First-principles data

DFT-r2SCAN gives GaAuMg [#216] a total magnetic moment per atom of 0.0 μ_B/atom.

r2SCAN+U predicts that VYb3O5 [#130] has a total magnetic moment per atom of 0.1 μ_B/atom.

r2SCAN+rVV10 gives PbCl2-type calcium chloride a total magnetic moment per atom of 0.0 μ_B/atom.

r2SCAN+rVV10 gives AgTeI [#76] a total magnetic moment per atom of 0.0 μ_B/atom.

r2SCAN+rVV10 predicts that Gd4SbSe3 [I4/mmm] (remark: the magnetic order is undecided) has a total magnetic moment per atom of 0.0 μ_B/atom.

DFT-PBE gives InScF6 [#163] a total magnetic moment per atom of 0.0 μ_B/atom.

DFT-r2SCAN gives NH4FeF4 [I-4c2] a total magnetic moment per atom of 0.0 μ_B/atom.

DFT-r2SCAN predicts that Th3SnN [Pm-3m] has a total magnetic moment per atom of 0.0 μ_B/atom.

DFT-PBE predicts that Mn3S14 [P-1] has a total magnetic moment per atom of 0.0 μ_B/atom.

DFT-r2SCAN predicts that UCaH5 [#123] (remark: the magnetic order is undecided) has a total magnetic moment per atom of 0.4 μ_B/atom.

DFT-r2SCAN gives Co3Fe5 [#65] a total magnetic moment per atom of 2.4 μ_B/atom.

DFT-r2SCAN gives yttrium trihydride [#173] a total magnetic moment per atom of 0.0 μ_B/atom.

DFT-r2SCAN predicts that Cs2AuSn2 [I-4] has a total magnetic moment per atom of 0.0 μ_B/atom.

r2SCAN+rVV10 predicts that Ti2HfN3Cl3 [#59] has a total magnetic moment per atom of 0.0 μ_B/atom.

r2SCAN+U predicts that CrPdCl6 [#5] has a total magnetic moment per atom of 0.0 μ_B/atom.

DFT-r2SCAN predicts that Mn4ThCa2Si4 [#139] has a total magnetic moment per atom of 0.0 μ_B/atom.